{"formula": "K₂Cu₃Ge₅O₁₄", "sg": "P1̄", "xc": "Boltzmann equation in r2SCAN+U", "remark": "without scattering by spins", "ratio of the lattice thermal conductivity in r2SCAN+U at 300 K in the best direction to that in the worst": 2.46, "lattice thermal conductivity in r2SCAN+U at 300 K in the worst direction [W/(m K)]": 1.27, "mean lattice thermal conductivity at 300 K by the Boltzmann equation in r2SCAN+U [W/(m K)]": 2.26}
{"formula": "NiSnF₄", "sg": "P1̄", "xc": "Boltzmann equation in r2SCAN+U", "remark": "without scattering by spins", "ratio of the lattice thermal conductivity in r2SCAN+U at 300 K in the best direction to that in the worst": 1.38, "lattice thermal conductivity in r2SCAN+U at 300 K in the worst direction [W/(m K)]": 1.18, "mean lattice thermal conductivity at 300 K by the Boltzmann equation in r2SCAN+U [W/(m K)]": 1.44}
{"formula": "Ti₃V₂O₉", "sg": "C2/c", "xc": "Boltzmann equation in r2SCAN+U", "remark": "without scattering by spins", "ratio of the lattice thermal conductivity in r2SCAN+U at 300 K in the best direction to that in the worst": 1.09, "lattice thermal conductivity in r2SCAN+U at 300 K in the worst direction [W/(m K)]": 6.36, "mean lattice thermal conductivity at 300 K by the Boltzmann equation in r2SCAN+U [W/(m K)]": 6.57}
{"formula": "MgMn₅O₈", "sg": "I4̄m2", "xc": "Boltzmann equation in r2SCAN+U", "remark": "without scattering by spins", "ratio of the lattice thermal conductivity in r2SCAN+U at 300 K in the best direction to that in the worst": 1.8, "lattice thermal conductivity in r2SCAN+U at 300 K in the worst direction [W/(m K)]": 9.00, "mean lattice thermal conductivity at 300 K by the Boltzmann equation in r2SCAN+U [W/(m K)]": 13.78}
{"formula": "vanadium fluorophosphate (V(PO₄)F)", "sg": "C2/c", "xc": "Boltzmann equation in r2SCAN+U", "remark": "without scattering by spins", "ratio of the lattice thermal conductivity in r2SCAN+U at 300 K in the best direction to that in the worst": 2.45, "lattice thermal conductivity in r2SCAN+U at 300 K in the worst direction [W/(m K)]": 4.94, "mean lattice thermal conductivity at 300 K by the Boltzmann equation in r2SCAN+U [W/(m K)]": 9.05}
{"formula": "ferberite (FeWO4)", "sg": "P2/c", "xc": "Boltzmann equation in r2SCAN+U", "remark": "without scattering by spins", "ratio of the lattice thermal conductivity in r2SCAN+U at 300 K in the best direction to that in the worst": 2.1, "lattice thermal conductivity in r2SCAN+U at 300 K in the worst direction [W/(m K)]": 3.58, "mean lattice thermal conductivity at 300 K by the Boltzmann equation in r2SCAN+U [W/(m K)]": 5.25}
{"formula": "Pr₂NiZrO₆", "sg": "P2₁/c", "xc": "Boltzmann equation in r2SCAN+U", "remark": "without scattering by spins", "ratio of the lattice thermal conductivity in r2SCAN+U at 300 K in the best direction to that in the worst": 1.2, "lattice thermal conductivity in r2SCAN+U at 300 K in the worst direction [W/(m K)]": 3.79, "mean lattice thermal conductivity at 300 K by the Boltzmann equation in r2SCAN+U [W/(m K)]": 4.22}